Relaxed structures from a DFT study of vanadium (V, which isn't a vacancy) on Y's site in Y2O3 (Ia-3); on the Y site with 6 O at 2.25 to 2.33 Å

They can include metastable forms, forms that only their symmetry keeps from distorting, and reference structures, such as a clean host or a free molecule. Many lattices were held, and may come from another functional. Learned potentials proposed many of the starting structures, and made any amorphous part.

A supercell with the defect (96 O, 1 V and 63 Y atoms, charge +2), relaxed in r2SCAN:
160
Lattice="0 -10.6089 -10.6089 -10.6089 10.6089 0 10.6089 0 -10.6089" pbc="T T T"
Y 5.309 -5.306 -21.21
O 6.803 -6.685 -20.176
O 9.6 -9.133 -19.85
O 1.37 -1.042 -19.705
Y 7.623 -5.304 -18.566
Y -2.302 0.01 -18.567
Y 5.313 -2.651 -18.232
Y 0.006 2.651 -18.216
O 9.238 -6.341 -17.393
O 3.935 -4.262 -17.407
O 1.374 1.043 -17.398
O 6.357 -6.798 -17.285
O 1.048 -3.813 -17.285
O -1.064 -1.496 -17.291
O 6.803 -3.924 -16.956
O 3.82 -1.384 -16.969
O -1.507 1.378 -16.951
Y 7.955 -7.615 -15.911
Y 5.309 -5.303 -15.921
Y 2.656 -2.995 -15.911
Y -2.651 -2.32 -15.911
Y -0.003 -0.001 -15.904
Y 2.651 2.31 -15.906
O 3.823 -6.739 -14.852
O -1.496 -3.931 -14.873
O 9.128 -3.917 -14.85
O 1.489 -1.382 -14.871
O -3.904 1.377 -14.86
O 4.259 -3.831 -14.536
O -4.282 -1.495 -14.54
O 6.379 -1.493 -14.534
O 1.041 1.491 -14.534
O -1.045 3.82 -14.536
O 6.676 -6.357 -14.398
O 1.373 -4.276 -14.409
O -1.399 -1.045 -14.414
O 3.934 1.045 -14.421
O 3.713 -9.704 -14.21
Y 5.319 -7.913 -13.578
Y -0.002 -2.651 -13.602
Y -2.307 -5.311 -13.263
Y 2.991 -5.31 -13.265
Y -3.018 0 -13.261
Y 2.312 0 -13.261
Y 7.635 0 -13.261
Y -2.307 5.311 -13.26
Y 0.002 -7.972 -13
Y -5.29 -2.696 -12.945
Y 5.307 -2.649 -12.926
Y -0.002 2.651 -12.92
O -6.896 -0.905 -12.313
O 1.394 -6.454 -12.109
O -3.933 -4.252 -12.124
O 6.681 -4.255 -12.097
O 3.934 -1.045 -12.102
O -1.398 1.045 -12.108
O 1.373 4.276 -12.113
O 1.803 -9.501 -12.044
O 4.277 -6.785 -11.974
O -1.045 -3.82 -11.987
O 1.041 -1.491 -11.988
O -4.282 1.495 -11.983
O 6.38 1.493 -11.988
O 4.259 3.831 -11.986
O -1.047 6.802 -11.982
O -1.482 -6.692 -11.672
O 3.802 -3.933 -11.661
O -3.904 -1.376 -11.662
O 6.81 -1.373 -11.657
O 1.489 1.381 -11.651
O -1.497 3.931 -11.649
Y 2.704 -7.605 -10.612
Y 0 -5.324 -10.619
Y 5.31 -5.285 -10.608
Y -2.654 -2.994 -10.611
Y -8.011 -2.335 -10.584
Y 2.651 -2.31 -10.616
Y -5.295 0.041 -10.573
Y -0.003 0.001 -10.618
Y 5.314 0.002 -10.611
Y -2.651 2.32 -10.611
Y 7.98 2.311 -10.61
Y 2.656 2.995 -10.611
Y -0.007 5.296 -10.603
Y -2.66 7.614 -10.608
Y -0.012 10.539 -10.616
O 1.492 -3.94 -9.567
O -1.507 -1.378 -9.571
O -6.835 1.369 -9.579
O 3.82 1.383 -9.554
O -3.821 3.927 -9.56
O 1.493 6.68 -9.556
O -1.478 9.24 -9.584
O 1.063 -6.833 -9.253
O -6.352 -1.49 -9.29
O -4.252 -3.811 -9.238
O 4.26 -1.491 -9.228
O -1.064 1.496 -9.231
O 1.048 3.813 -9.237
O -4.264 6.804 -9.226
O -1.371 -4.268 -9.13
O 1.374 -1.044 -9.124
O -3.952 1.032 -9.123
O 6.694 1.047 -9.11
O -6.699 4.248 -9.134
O 3.935 4.262 -9.115
O -1.38 6.355 -9.112
Y 0.006 -2.652 -8.307
Y -5.31 2.659 -8.289
Y 5.313 2.651 -8.29
Y -0.009 7.949 -8.279
Y 2.298 -5.304 -7.957
Y -2.302 -0.01 -7.955
Y 2.986 0.005 -7.975
Y -2.993 5.305 -7.957
Y 2.32 5.304 -7.957
Y -7.623 -0.005 -7.939
Y -0.009 2.66 -7.635
Y -5.31 7.949 -7.624
O -3.915 -1.047 -6.803
O 1.37 1.042 -6.817
O -1.38 4.254 -6.802
O -6.699 6.361 -6.779
O -3.952 9.577 -6.79
O 1.063 -3.776 -6.661
O -1.008 -1.477 -6.672
O -6.349 1.491 -6.685
O -4.264 3.805 -6.687
O 4.257 1.489 -6.624
O 1.493 3.929 -6.358
O -3.821 6.682 -6.353
O 3.774 -1.369 -6.334
O -1.478 1.369 -6.33
O -9.117 3.94 -6.346
Y 0 -5.285 -5.294
Y -2.629 -2.311 -5.304
Y -5.295 -0.002 -5.302
Y -0.012 0.07 -5.297
Y 2.598 2.335 -5.33
Y -2.66 2.995 -5.306
Y -5.299 5.285 -5.306
Y -0.007 5.313 -5.31
Y -7.904 7.605 -5.302
Y -5.295 10.568 -5.34
O -3.799 1.373 -4.257
O -6.807 3.933 -4.252
O 1.018 1.553 -4.01
O 1.802 -1.108 -3.869
O -1.047 3.806 -3.931
O -6.332 6.784 -3.94
O -1.31 -1.04 -3.808
O -3.928 4.255 -3.816
O -9.215 6.454 -3.805
Y -5.302 2.649 -2.988
Y 0.002 -2.637 -2.914
V 2.518 0.001 -2.652
Y -7.618 5.31 -2.649
O -1.31 1.04 -1.496
O -9.592 9.055 -1.294
O -6.786 6.739 -1.061
